Computed values

Hf3SnN2 (P63/mmc), neutral Hf vacancy (3-fold site), 36-atom cell, from the pure elements
functional: GGA-PBEsol
formation energy: 2.33 eV

NbMo₃S₇Se (#8), neutral point defect V_Mo (next to 6 S), 24-atom simulation cell, with respect to the elemental phases
functional: rVV10
remark: doubtful: the cell, or its vacuum, may be too small for this result
formation energy: 4.63 eV

CaLa₂SbN (#123), neutral point defect V_La, 30-atom simulation cell, with respect to the elemental phases
functional: LDA
remark: doubtful: it includes the strain energy of another functional's geometry
formation energy: 1.01 eV

AgCu₆ (#148), neutral point defect V_Cu, supercell size: 28 atoms, chemical potential limit: Cu-rich
functional: r²SCAN
formation energy: 1.03 eV

MgZn₅S₂Se₄ (#8), neutral point defect V_Zn (site 1 of 5), 24-atom simulation cell, with respect to the elemental phases
functional: vdW-DF2
remark: doubtful: it includes the strain energy of another functional's geometry
formation energy: 2.97 eV

SnGe₂Si₄ (#44), neutral point defect V_Si (site 7 of 8), 28-atom simulation cell, with respect to the elemental phases
functional: r²SCAN
formation energy: 2.34 eV

TaPt (#129), neutral point defect Pt_Ta, supercell size: 32 atoms, chemical potential limit: Pt-rich
functional: TM
remark: doubtful: it includes the strain energy of another functional's geometry
formation energy: 0.35 eV

Pt₃Cu₅ (#65), neutral point defect V_Pt (next to 10 Cu and 2 Pt), supercell size: 32 atoms, chemical potential limit: Pt-rich
functional: HSE06
remark: doubtful: it includes the strain energy of another functional's geometry
formation energy: 1.51 eV

MgCu₅ (#216), neutral point defect V_Cu (6-fold site), supercell size: 48 atoms, chemical potential limit: Cu-rich
functional: PET-MAD-S 1.6 (machine-learned potential)
formation energy: 0.95 eV

Ta3Cr8Ga (P3m1), neutral Cr vacancy (site 1 of 4), 36-atom cell, from the pure elements
functional: MACE-MPA-0 (machine-learned potential)
formation energy: 2.83 eV

ZrPt₅Zn₄ (#123), neutral point defect Ptᵢ, 40-atom simulation cell, with respect to the elemental phases
functional: GGA-PBEsol
formation energy: 4.43 eV

Mg₃Sc₃Rh₂ (#189), neutral point defect V_Mg, 24-atom simulation cell, with respect to the elemental phases
functional: GGA-PBEsol
formation energy: 1.06 eV